Computed values

[r2SCAN] trigonal Si10C9Br in P3m1, middle dopant–dopant configuration (remark: doubtful: the reference from which the result counts may be unsound): interaction energy of the pair (negative for attraction) = -0.715 eV
[PBEsol] Hf2Sn2Ge4SO15 in Cm, close pair (remark: doubtful: the cells may differ in a second way, such as a distortion that only some of them made, so their differences needn't come from the stated change): interaction energy of the pair (negative for attraction) = -0.774 eV